DFT results

PBEsol ΔSCF on r2SCAN+rVV10 geometries gives a surface Mo atom (bonded to H and 10 Mo, and to C and Pt of the adsorbate; 0.1 Å above the adsorbate-free surface's top heavy atom; one of 2 alike) beside intact adsorbed Pt(MeCp)Me3 on bare Mo(110) slab (θ = 0.89 nm⁻²) (remark: its lab check passed, but had no case like this; partly dissociated, with a bond stretched by over 18%) a core-level Mo 3d5/2 binding energy (from the Fermi level, calibrated to one measured line) of 227.87 eV and a core-level Mo 3d5/2 binding-energy shift (relative to the substrate's own line) of -0.03 eV.